Simulation summary

[r2SCAN+rVV10] Bi2MnSe4 [C2/m]: effective mass of electrons = 0.21 m₀
[r2SCAN+rVV10] C14H10O2 [P-1]: effective mass of electrons = 4.70 m₀
[r2SCAN+U+rVV10] HgMnBr4 [R-3m]: effective mass of electrons = 0.49 m₀
[r2SCAN+rVV10] ordered Cd0.5Zn0.5Te0.75Se0.25 [C2]: effective mass of electrons = 0.11 m₀
[DFT-r2SCAN] K3SeF7 [P4/mbm]: effective mass of electrons = 3.20 m₀
[DFT-r2SCAN] MoO3 [P6/mmm]: effective mass of electrons = 0.28 m₀
[DFT-r2SCAN] KTmS2 [R-3m]: effective mass of electrons = 0.55 m₀
[DFT-r2SCAN] Gd2W4O15 [P-1]: effective mass of electrons = 12.00 m₀
[DFT-r2SCAN] ordered Hg0.5Zn0.5S [P3m1]: effective mass of electrons = 0.12 m₀
[r2SCAN+U] BaCo2Sn4O11 [C2/c]: effective mass of electrons = 0.30 m₀
[DFT-r2SCAN] LaMoO4Br [Pc]: effective mass of electrons = 4.10 m₀
[DFT-r2SCAN] Ag2ZnF6 [P21/c]: effective mass of electrons = 13.00 m₀